Simulation summary

Calculations on the etch step (*Si)2SiI2 + I(g) → (*Si)SiI3 + *Si• (I• breaking the Si-Si back bond; once the site has reacted with 1 HI) on Si(100)-(2×1), with one H on each dimer atom (1.18 nm² cell) with rev-vdW-DF2//r2SCAN+rVV10 (remark: not checked against measurements; without the halogen atom's spin-orbit coupling) yield an adsorption energy before reaction (negative if bound) of -0.65 eV. With HSE06-D3(BJ)//r2SCAN+rVV10, we obtain for the reaction O-W(NtBu)2(NMe2)* + NH2 → O-W(NtBu)2(NMeCH2)* + NH3 (hydrogen abstraction by a radical; following O-H* + W(NtBu)2(NMe2)2 → O-W(NtBu)2(NMe2)* + HNMe2; the grafted W is bonded to one O of the surface) on α-cristobalite SiO2(101) with a single-silanol density of 4.9 nm⁻² (1.63 nm² cell) (remark: not checked against measurements; no other adsorption site was searched) an adsorption energy before reaction (negative if bound) of -0.17 eV. With RPBE//r2SCAN+rVV10, we obtain for the etch step CH3F(g) → CH3 (on 1 O) + F (on 1 Hf), with the surface's O-Hf formed, and Hf-O parted (CH3F breaking its C-F bond) on bare amorphous HfO2 (1.19 nm² cell) (remark: not checked against measurements; one patch of a glass that a learned potential made) an adsorption energy before reaction (negative if bound) of -0.36 eV and a reaction energy (from the separated reactants to the product) of -1.06 eV. With RPBE//r2SCAN+rVV10, we obtain for the ligand transfer F* + SiCl4 → Cl* + SiFCl3, which hands Cl to a top Zr atom (originally bonded to 5 F and 3 O; already with 2 Cl in place of as many F) on fluorinated (-111)-oriented slab of monoclinic ZrO2 with 18.0 × 10¹⁴ fluorine atoms per cm² (1.33 nm² cell) (remark: not checked against measurements; the starting surface has a lower form; the surface is metastable, as it has a lower form) an adsorption energy before reaction (negative if bound) of 0.35 eV, a reaction energy (from the separated reactants to the separated products) of 0.60 eV, a reaction energy (from the separated reactants to the adsorbed products, before desorption) of 1.35 eV and a desorption energy of the gaseous product of -0.75 eV. Calculations on the reaction O-H* + InCl3 → O-InCl2* + HCl (first ligand exchange) on hydroxylated bixbyite In2O3(111) with 3.4×10¹⁴ cm⁻² bridging OH groups (1.78 nm² cell) with RPBE//r2SCAN+rVV10 (remark: not checked against measurements) yield an adsorption energy before reaction (negative if bound) of -0.97 eV, a reaction energy (from the separated reactants to the separated products) of 0.50 eV, a reaction energy (from the separated reactants to the separated products, at the best site found) of -0.09 eV, a reaction energy (from the separated reactants to the adsorbed products, before desorption) of 0.41 eV and a desorption energy of the gaseous product of 0.09 eV. With rev-vdW-DF2//r2SCAN+rVV10, we obtain for the etch step (*Ge)GeH2F + HF(g) → *GeH + GeH2F2(g) (HF breaking the last Ge-Ge back bond) on Ge(111), with one H on each top Ge atom (1.25 nm² cell) (remark: not checked against measurements) an adsorption energy before reaction (negative if bound) of -0.39 eV, a reaction energy (from the separated reactants to the separated products) of 0.00 eV, a reaction energy (from the separated reactants to the adsorbed products, before desorption) of -0.12 eV and a desorption energy of the gaseous product of 0.12 eV. With rev-vdW-DF2//r2SCAN+rVV10, we obtain for the etch step (*N)2SiF2 + PF3(g) → (*N)SiF3 + *N(PF2) (PF3 breaking the Si-N back bond; once the site has reacted with 1 HF; the site also has a dative bond to *NH2) on (0001)-oriented β-Si3N4 covered by NH2 and NH species at respective areal densities of 6.0 and 6.0 per nm² (1.50 nm² cell) (remark: not checked against measurements) an adsorption energy before reaction (negative if bound) of -0.39 eV. With HSE06-D3(BJ)//r2SCAN+rVV10, we obtain for the reaction SiH3(NiPr2) → SiH3* + NiPr2* (dissociative adsorption) on bare anatase TiO2(101) (1.16 nm² cell) (remark: not checked against measurements) an adsorption energy before reaction (negative if bound) of -1.08 eV, a reaction energy (from the separated reactants to the product) of -1.19 eV and a reaction energy (from the separated reactants to the product, at the best site found) of -1.29 eV. With RPBE//r2SCAN+rVV10, we obtain for the reaction Te(C2H5)2(g) → TeC2H5* + C2H5* (dissociative adsorption) at the two atoms of one dimer (bare As and bare As) on c(4×4)β reconstruction of clean GaAs(001) (the dimer is the middle one of its block, 1.28 nm² cell) (remark: not checked against measurements) an adsorption energy before reaction (negative if bound) of 0.15 eV and a reaction energy (from the separated reactants to the product) of 0.72 eV.